Task: estimate the HSE06 hybrid DFT result for S on O's site next to Zn on Ga's site in beta-Ga2O3 (C2/m) (charge 0, spin 1/2, on the Ga site with 4 O at a mean 1.84 Å and the O site with 3 Ga at a mean 1.91 Å, about Cs symmetry, nucleus: Ga with 4 O at 1.83 to 1.88 Å, 3.21 Å from the atom with the most spin, mean of 2 alike) (remark: this charge is never the stable one; the isotropic part lacks core polarization).
Answer: ⁶⁹Ga principal hyperfine coupling constant (smallest in magnitude) -12.6 MHz, ⁶⁹Ga principal hyperfine coupling constant (second largest in magnitude) -13.4 MHz and ⁶⁹Ga A-tensor eigenvalue of largest magnitude -13.6 MHz

Task: estimate the HSE06 hybrid DFT result for Fe on Ga's site next to Sc on Ga's site in wurtzite GaN (P63mc) (charge 0, spin 5/2, about C1 symmetry, nucleus: Ga with 4 N at 1.94 to 1.95 Å, 3.16 Å from the atom with the most spin, mean of 2 alike) (remark: the isotropic part lacks core polarization).
Answer: ⁶⁹Ga principal hyperfine coupling constant (smallest in magnitude) 5.05 MHz, ⁶⁹Ga principal hyperfine coupling constant (second largest in magnitude) 5.84 MHz and ⁶⁹Ga A-tensor eigenvalue of largest magnitude 8.26 MHz